| Compound | Space group | Functional | Remark | Result |
|---|---|---|---|---|
| Fe<sub>2</sub>S<sub>3</sub> | #9 | DFT-r2SCAN | - | maximum atomic magnetic moment μ<sub>max</sub> 3.31 μ_B; magnetization 0.00 T; min(E<sub>non</sub>-FM) − E<sub>FM</sub> -591.8 meV per magnetic atom |
| VFe<sub>3</sub>O<sub>6</sub> | #33 | DFT-r2SCAN | - | maximum atomic magnetic moment μ<sub>max</sub> 3.68 μ_B; magnetization 0.33 T; min(E<sub>non</sub>-FM) − E<sub>FM</sub> -245 meV per magnetic atom |
| Nb7Fe4Ge2 | C2/m | DFT-r2SCAN | - | maximum atomic magnetic moment μ<sub>max</sub> 2.22 μ_B; magnetization 0.00 T; unsigned degree of spin polarisation at E<sub>F</sub> 0.00 %; min(E<sub>non</sub>-FM) − E<sub>FM</sub> -22 meV per magnetic atom |
| CoGa2VTe6 | P3m1 | r2SCAN+rVV10 | - | maximum atomic magnetic moment μ<sub>max</sub> 2.28 μ_B; magnetization 0.00 T; unsigned degree of spin polarisation at E<sub>F</sub> 0.00 %; min(E<sub>non</sub>-FM) − E<sub>FM</sub> -92 meV per magnetic atom |
| MnSr<sub>2</sub>S<sub>3</sub> | #62 | DFT-r2SCAN | - | maximum atomic magnetic moment μ<sub>max</sub> 4.06 μ_B; magnetization 0.00 T; min(E<sub>non</sub>-FM) − E<sub>FM</sub> -67.7 meV per magnetic atom |
| Mn<sub>2</sub>NF<sub>3</sub> | #216 | r2SCAN+U+rVV10 | - | maximum atomic magnetic moment μ<sub>max</sub> 3.43 μ_B; magnetization 1.05 T; unsigned degree of spin polarisation at E<sub>F</sub> 100 %; min(E<sub>non</sub>-FM) − E<sub>FM</sub> 21 meV per magnetic atom |
| Ba4ZnScOsMoO12 | P63mc | r2SCAN+U+rVV10 | - | maximum atomic magnetic moment μ<sub>max</sub> 1.28 μ_B; magnetization 0.00 T; min(E<sub>non</sub>-FM) − E<sub>FM</sub> -16 meV per magnetic atom |
| LiV5O7F | R3m | r2SCAN+U | the magnetic order is undecided | maximum atomic magnetic moment μ<sub>max</sub> 1.80 μ_B; magnetization 0.00 T |